Computed values

Calculations on one impact of a neutral 25 eV F atom on clean W(110) (normal incidence, aimed 0.1 Å from the topmost W atom, impact parameters 0.10 Å to top-layer W and 1.48 Å to W lying 2.1 Å below the top, slab temperature 0 K, depth measured from the topmost host atom (negative above it)) with r2SCAN molecular dynamics (remark: the pseudopotentials make the closest collision's repulsion too high; one trajectory, not a mean) yield an instantaneous depth of the bombarding particle 0.5 fs into the trajectory of -3.11 Å, an instantaneous depth of the bombarding particle 4.3 fs into the trajectory of -2.48 Å, an instantaneous depth of the bombarding particle 8 fs into the trajectory of -1.85 Å, an instantaneous depth of the bombarding particle 12.7 fs into the trajectory of -1.18 Å, an instantaneous depth of the bombarding particle 13.4 fs into the trajectory of -1.17 Å and an instantaneous depth of the bombarding particle 18.9 fs into the trajectory of -1.76 Å.

With r2SCAN molecular dynamics, we obtain for one impact of a neutral 15 eV Ar atom on adsorbate-free buckled-dimer Si(100)-p(2×2) surface (incident along the normal, aimed at a point 0.1 Å from the middle of the widest gap between the top atoms, on a line that passes 2.00 Å from Si 1.4 Å below the top and 0.10 Å from Si 2.7 Å below the top, slab at 0 K, depths below the host's highest atom, negative above it) (remark: one trajectory, not a mean) an instantaneous depth of the bombarding particle 1.3 fs into the trajectory of -2.19 Å, an instantaneous depth of the bombarding particle 8.9 fs into the trajectory of -1.54 Å, an instantaneous depth of the bombarding particle 16.6 fs into the trajectory of -0.89 Å, an instantaneous depth of the bombarding particle 24.4 fs into the trajectory of -0.24 Å, an instantaneous depth of the bombarding particle 32.8 fs into the trajectory of 0.40 Å and an instantaneous depth of the bombarding particle 46.5 fs into the trajectory of 1.14 Å.